Computed values

Hg3BeS4 (#121); HSE06 hybrid DFT; computed Eg (direct): 1.38 eV; computed band gap including spin-orbit coupling: 1.37 eV; computed spin-orbit-corrected direct band-gap energy: 1.37 eV
Eu3BeO5 (#62); HSE06 hybrid DFT; computed Eg (direct): 0.53 eV
GeHSe (#71); r2SCAN+rVV10; computed Eg (direct): 1.05 eV
Cs5RbZnCoO5 (#8); HSE06 hybrid DFT; computed Eg (direct): 2.63 eV
Hg3VS2F6 (#12); HSE06 hybrid DFT; computed Eg (direct): 3.25 eV; computed band gap including spin-orbit coupling: 3.05 eV
C7H5FO2 (#14); HSE06 hybrid DFT; computed Eg (direct): 4.48 eV; computed band gap including spin-orbit coupling: 4.34 eV
LaTb3Cr4O12 (#6); r2SCAN+U (remark: 4f levels left out); computed Eg (direct): 2.99 eV
C26H10F2N4Se2 (#2); HSE06 hybrid DFT; computed Eg (direct): 0.86 eV; computed band gap including spin-orbit coupling: 0.81 eV
Tl2InVF6 (#2); HSE06 hybrid DFT; computed Eg (direct): 3.43 eV; computed band gap including spin-orbit coupling: 3.30 eV
double perovskite Ba2LuOsO6; r2SCAN meta-GGA; computed Eg (direct): 0.96 eV; computed band gap including spin-orbit coupling: 0.72 eV
olivine-type Mg2GeSe4; HSE06 hybrid DFT; computed Eg (direct): 2.57 eV; computed band gap including spin-orbit coupling: 2.36 eV [experimental value: band gap 2.02 eV (orthorhombic, single crystal)]
NaAgZrCl6 (#163); HSE06 hybrid DFT; computed Eg (direct): 3.92 eV; computed band gap including spin-orbit coupling: 3.81 eV